At the r2SCAN level, CrCo2Rh (space group I-4m2) shows a worst-axis ρ0λ of 9.89 ×10⁻¹⁶ Ω m² and a current spin polarisation P of -16 %.